At the DFT (PBEsol) level, Cu/Cu(111), single adatom at a B-type step with alternating Cu and Bi edge atoms (remark: the same calculation in r2SCAN+rVV10 missed its lab check on metal adatoms; the adatom is metastable, as it's lower once it enters or rearranges the surface; the adatom is partly embedded, or the surface buckles under it; the added element's arrangement is assumed) shows a ΔE_ads at the bottom of the step, from the free atom (negative for exothermic adsorption) of -3.560 eV.